| formula | symmetry | functional | result |
|---|---|---|---|
| Ru3Rh | P-6m2 | DFT (PBEsol) | second-order elastic constant C33 659.0 GPa; second-order elastic constant C44 164.1 GPa; ν_VRH 0.262 |
| SrFeRhP2 | I-4m2 | DFT (PBEsol) | second-order elastic constant C33 101.4 GPa; second-order elastic constant C44 39.50 GPa; ν_VRH 0.259; polycrystalline longitudinal sound velocity 5.341 km s⁻¹; transverse elastic wave velocity in the polycrystal 3.047 km s⁻¹; Debye temperature from elastic constants 392.2 K |
| Ti4VPd3 | P4/mmm | DFT (PBEsol) | second-order elastic constant C33 193.3 GPa; second-order elastic constant C44 86.74 GPa; ν_VRH 0.374; polycrystalline longitudinal sound velocity 5.418 km s⁻¹; transverse elastic wave velocity in the polycrystal 2.433 km s⁻¹; Debye temperature from elastic constants 331.5 K |
| NaBaNb2O6 | P4/mmm | DFT (PBEsol) | second-order elastic constant C33 385.4 GPa; second-order elastic constant C44 83.52 GPa; ν_VRH 0.266 |
| Nb8Co | I4/mmm | r2SCAN meta-GGA | second-order elastic constant C33 273.5 GPa; second-order elastic constant C44 34.55 GPa; ν_VRH 0.380; polycrystalline longitudinal sound velocity 5.355 km s⁻¹; transverse elastic wave velocity in the polycrystal 2.357 km s⁻¹; Debye temperature from elastic constants 307.5 K |
| Y2NiIn | P4/mmm | DFT (PBEsol) | second-order elastic constant C33 98.16 GPa; second-order elastic constant C44 37.55 GPa; ν_VRH 0.307; polycrystalline longitudinal sound velocity 4.188 km s⁻¹; transverse elastic wave velocity in the polycrystal 2.210 km s⁻¹; Debye temperature from elastic constants 262.0 K |
| CaYCu2Ge2 | P-3m1 | DFT (PBEsol) | second-order elastic constant C33 65.31 GPa; second-order elastic constant C44 48.36 GPa; ν_VRH 0.262; polycrystalline longitudinal sound velocity 4.674 km s⁻¹; transverse elastic wave velocity in the polycrystal 2.654 km s⁻¹; Debye temperature from elastic constants 329.1 K |
| Li2AgAsSe4 | I-42m | r2SCAN meta-GGA | second-order elastic constant C33 36.53 GPa; second-order elastic constant C44 13.95 GPa; maximum phonon frequency at Γ (simulation cell) 369.1 cm-1; ν_VRH 0.352; polycrystalline longitudinal sound velocity 3.343 km s⁻¹; transverse elastic wave velocity in the polycrystal 1.599 km s⁻¹ |
| CaMnNiP2 | I-4m2 | DFT-LDA | second-order elastic constant C33 109.1 GPa; second-order elastic constant C44 100.8 GPa; ν_VRH 0.198; polycrystalline longitudinal sound velocity 6.584 km s⁻¹; transverse elastic wave velocity in the polycrystal 4.039 km s⁻¹; Debye temperature from elastic constants 555.4 K |
| TaWMo3 | I4mm | DFT (PBEsol) | second-order elastic constant C33 485.4 GPa; second-order elastic constant C44 113.3 GPa; ν_VRH 0.296 |
| LaPtPdIn | P-6m2 | DFT (PBEsol) | second-order elastic constant C33 137.2 GPa; second-order elastic constant C44 36.14 GPa; ν_VRH 0.345; polycrystalline longitudinal sound velocity 3.773 km s⁻¹; transverse elastic wave velocity in the polycrystal 1.836 km s⁻¹; Debye temperature from elastic constants 221.4 K |
| CsTlSe2 | I4/mcm | DFT (PBEsol) | second-order elastic constant C33 61.89 GPa; second-order elastic constant C44 8.04 GPa; maximum phonon frequency at Γ (simulation cell) 188.7 cm-1; ν_VRH 0.278; polycrystalline longitudinal sound velocity 2.293 km s⁻¹; transverse elastic wave velocity in the polycrystal 1.271 km s⁻¹ |
| barium hexafluoroplumbate | R-3 | DFT (PBEsol) | second-order elastic constant C33 105.8 GPa; second-order elastic constant C44 14.80 GPa; ν_VRH 0.259; polycrystalline longitudinal sound velocity 3.240 km s⁻¹; transverse elastic wave velocity in the polycrystal 1.849 km s⁻¹; Debye temperature from elastic constants 247.8 K |
| Hf3Zr2C5 | I4/mmm | DFT (PBEsol) | second-order elastic constant C33 522.6 GPa; second-order elastic constant C44 166.7 GPa; ν_VRH 0.201; polycrystalline longitudinal sound velocity 6.842 km s⁻¹; transverse elastic wave velocity in the polycrystal 4.185 km s⁻¹; Debye temperature from elastic constants 594.0 K |
| Hf4VN4 | I4/m | DFT (PBEsol) | second-order elastic constant C33 549.6 GPa; second-order elastic constant C44 125.5 GPa; ν_VRH 0.248; polycrystalline longitudinal sound velocity 5.868 km s⁻¹; transverse elastic wave velocity in the polycrystal 3.397 km s⁻¹; Debye temperature from elastic constants 491.3 K |
| Ba3CaSr4Cd8 | R3m | DFT (PBEsol) | second-order elastic constant C33 11.85 GPa; second-order elastic constant C44 8.12 GPa; maximum phonon frequency at Γ (simulation cell) 145.5 cm-1; mixing enthalpy with respect to R3m BaSrCd2 and R3m CaSrCd2 3.278 meV/atom; ν_VRH 0.249; polycrystalline longitudinal sound velocity 2.480 km s⁻¹ |
| Y5Sc4In4 | I4/m | DFT (PBEsol) | second-order elastic constant C33 93.47 GPa; second-order elastic constant C44 49.61 GPa; ν_VRH 0.336 |
| CaMgGa3 | I-4m2 | DFT (PBEsol) | second-order elastic constant C33 120.5 GPa; second-order elastic constant C44 41.90 GPa; ν_VRH 0.214; polycrystalline longitudinal sound velocity 4.833 km s⁻¹; transverse elastic wave velocity in the polycrystal 2.916 km s⁻¹; Debye temperature from elastic constants 351.6 K |
| AgCu4Al2 | I4/mmm | DFT (PBEsol) | second-order elastic constant C33 171.1 GPa; second-order elastic constant C44 97.04 GPa; ν_VRH 0.352 |
| Sc2AgGa2 | P4/mbm | DFT (PBEsol) | second-order elastic constant C33 119.2 GPa; second-order elastic constant C44 74.93 GPa; ν_VRH 0.247; polycrystalline longitudinal sound velocity 5.229 km s⁻¹; transverse elastic wave velocity in the polycrystal 3.030 km s⁻¹; Debye temperature from elastic constants 379.6 K |
| La4Cs4Se3STe4 | R3m | DFT (PBEsol) | second-order elastic constant C33 52.17 GPa; second-order elastic constant C44 18.26 GPa; maximum phonon frequency at Γ (simulation cell) 183.7 cm-1; mixing enthalpy with respect to R3m LaCsSeTe and R3m LaCsSTe 1.002 meV/atom; ν_VRH 0.270; polycrystalline longitudinal sound velocity 3.206 km s⁻¹ |
| YNi4ZnSn2 | R-3m | DFT (PBEsol) | second-order elastic constant C33 132.1 GPa; second-order elastic constant C44 44.23 GPa; ν_VRH 0.346; polycrystalline longitudinal sound velocity 4.571 km s⁻¹; transverse elastic wave velocity in the polycrystal 2.220 km s⁻¹; Debye temperature from elastic constants 297.9 K |
| Hf3W3C4Si2 | P3m1 | DFT (PBEsol) | second-order elastic constant C33 354.2 GPa; second-order elastic constant C44 188.9 GPa; ν_VRH 0.292 |
| La2Nb2O5S2 | I4/mmm | DFT (PBEsol) | second-order elastic constant C33 211.6 GPa; second-order elastic constant C44 36.95 GPa; ν_VRH 0.310 |